Computed values

Compound, Case, Method, Remark, Ns↑ − Ns↓ in the atom's PAW sphere [electrons], α minus β p-electron population in the atom's PAW sphere [electrons], Local d spin magnetization in the PAW sphere [electrons]
low-density amorphous InGaZnO₄ (5.24 g/cm³), "In atom (neighbours O at 2.05, 2.17, 2.18, 2.19, 2.29 and 2.60 Å; nearest metal Zn at 3.14 Å; 4.47 Å from the defect) at an O vacancy (charge +1; the missing O was bonded to 2 Ga and 1 Zn; nearest metals Ga at 1.8 Å, Ga at 1.8 Å, Zn at 2.2 Å, Ga at 3.2 Å and In at 3.4 Å)", LAK on r2SCAN geometries, a learned potential made the glass; this form is never the stable one in HSE06, 0.003, 0.002, 0.001